Simulation summary

crystal; functional; remark; result
R-3m Bi(0001) on P21/c GeS2(001); r²SCAN+rVV10; -; "closest atomic contact across the interface 3.34 Å; interface dipole -0.08 eV"
Bi(0001) contact to single-layer WSSe (Se side down); r²SCAN+rVV10 with HSE06 band edges; this method failed a lab check: a barrier's change between two contacts, against spectra; "E_c − E_F at the interface 0.549 eV; E_F − E_v at the interface 1.381 eV"
HfSi(001) (Pnma)/Ca3AsN(110) (Pnma) contact; r²SCAN+rVV10 with HSE06 band edges; this method failed a lab check: a barrier's change between two metals on one substrate; "E_c − E_F at the interface 1.15 eV; E_F − E_v at the interface 0.48 eV"
Lu2Si2O7(010) (C2/m) with a Ge2Sb2Te5(0001) (P-3m1) overlayer; r²SCAN+rVV10 with HSE06 band edges; -; "valence band offset E_v(film) − E_v(substrate) 2.18 eV; conduction band offset E_c(film) − E_c(substrate) -4.21 eV"
C2/m MgV2O6(001) on P42/m PdS(110); r²SCAN+rVV10; -; "work of separation 0.29 J/m2; closest atomic contact across the interface 3.00 Å; interface dipole 0.27 eV"
Ni(111) contact to single-layer ZrS3; r²SCAN+rVV10 with HSE06 band edges; "the sheet didn't stay whole; this method failed a lab check: a barrier's change between two contacts, against spectra"; "E_c − E_F at the interface 0.223 eV; E_F − E_v at the interface 1.801 eV"
Sr2GeSe4(010) (Ama2)/Sr3GeO(100) (Pnma) interface; r²SCAN+rVV10; -; "work of separation 1.29 J/m2; closest atomic contact across the interface 2.50 Å; interface dipole 0.29 eV"
crystalline HfTiC2/amorphous HfO2, with 2 O/nm² at the interface; r²SCAN; "a learned potential made the glass; this method failed its lab check"; Φ_m,eff 3.465 eV